Calculated properties

compound  symmetry  system  theory  remark  highest zone-center phonon [cm⁻¹]
NbHf2C3  P-3m1, no. 164  uniaxial strain ε = -0.8% along [0001]  r²SCAN  without LO-TO splitting  656
InAl5As4Bi2  P3m1, no. 156  -  GGA-PBEsol  without LO-TO splitting  344
Na3TeO3F3  R3, no. 146  pressurized to 3 GPa  MACE-MPA-0+D3(BJ) (machine-learned potential)  without LO-TO splitting  766
tetragonal diplatinum silicide  -  -  AM05  without LO-TO splitting  349
GaSrSb  P3m1, no. 156  -  BEEF-vdW  without LO-TO splitting  158
RuNbSi2  P4/nmm, no. 129  -  HSE12s  without LO-TO splitting  404
GaAgMg2Te4  I-42m, no. 121  +4.5% [001] uniaxial strain, lateral dimensions fixed  HISS  without LO-TO splitting  252
PbO (lead monoxide)  Pnma, no. 62  pressurized to 2 GPa  rVV10  without LO-TO splitting  473